Simulation summary

When the neutral point defect V_Au (site 3 of 5) in Mg-Au-Al compound MgAu₁₄Al in P4/mmm (32-atom cell, μ_i = μ_i(pure element)) is calculated with MACE-MPA-0 (machine-learned potential), the defect formation enthalpy ΔH_f is 0.5 eV.
When a neutral Ir-on-Cr antisite in Cr2Ir3B5 in Imm2 (50-atom cell, from the pure elements) is calculated with hybrid DFT (HSE06) (remark: doubtful: it includes the strain energy of another functional's geometry), the defect formation enthalpy ΔH_f is -0.9 eV.
When the (100) facet of calcium bismuth fluoride (Ca₂BiF) in P4/nmm (11.6 Å slab) is calculated with hybrid DFT (HSE06), the computed band-gap energy is 1.1 eV.
We ran DFT-PBEsol on Al₂CuIr₂NiZr₂ in P-4m2 and found that its enthalpy of formation is -0.7 eV per atom.